First-principles data

| crystal | case | theory | mean bond length from Pd to the ligand's alcohol O [Å] | mean bond length from Pd to the ligand's amine N [Å] | mean bond length from Pd to water [Å] | number of hydrogen bonds donated to the outer waters | number of hydrogen bonds accepted from the outer waters |
|---|---|---|---|---|---|---|---|
| [Pd(C2H6NO)(H2O)2]⁺ dissolved in water | square planar, singlet, ligand bound by 1 alcohol O and 1 amine N; ligand, in any protonation state: ethanolamine | B3LYP-D4/C-PCM with 12 explicit outer waters | 1.998 | 2.019 | 2.089 | 6 | 4 |